Calculated properties

With PBE, we obtain for Rb2MoF6 in I4/mmm, no. 139 a net magnetic moment μ of 0.00 μB per atom.
With PBE, we obtain for fluorite O$_{2}$Pa a formation energy per atom of -3.55 eV atom⁻¹.
With r2SCAN+rVV10, we obtain for Br$_{2}$HoO$_{2}$Sc in P4mm a formation energy per atom of -3.16 eV atom⁻¹.
Calculations on Bi$_{2}$CoHf$_{4}$ in I4/mcm with r2SCAN yield a theoretical density of 12.64 g/cm3, an energy relative to the most stable decomposition products of -34 meV/atom, a cohesion energy of 5.29 eV atom⁻¹ and a density of states at the Fermi energy of 0.42 per eV per atom.
Calculations on BaFe$_{2}$KO$_{6}$ in P4/mmm with r2SCAN yield a formation energy per atom of -1.75 eV atom⁻¹.
With r2SCAN, we obtain for HfAuCd in P-62m a theoretical density of 13.87 g/cm3, an energy relative to the most stable decomposition products of 61 meV/atom, a cohesion energy of 3.95 eV atom⁻¹ and a density of states at the Fermi energy of 0.42 per eV per atom.
With r2SCAN, we obtain for Ge$_{2}$W in I4/mmm a theoretical energy gap of 0.00 eV.
Calculations on Cs$_{2}$O$_{4}$U in I4/mmm with HSE06 yield a theoretical energy gap of 3.84 eV.